First-principles data

orthorhombic ordered In0.5Al0.5Cl2 (001) (Pnma, no. 62), terminated by 2 Cl, with In, Al and Cl beneath by r²SCAN+rVV10 → tensile surface stress averaged over directions 0.1 N/m
monoclinic TaLi5O5 (C2/m, no. 12), substitutional C impurity at the O site, Wyckoff position 2d (0, 0.5, 0.5), growth conditions most favorable for the defect by r²SCAN with HSE06 band edges (remark: further charges may be stable) → formation energy with Fermi level in mid gap 3.72 eV